crystal; space group; functional; remark; energy relative to the composition-weighted average of InSe₂ and InS₂ in their C2/m forms [meV/atom]
monoclinic InSSe; Cm; DFT-LDA; doubtful: it includes the strain energy of another functional's geometry; 14.52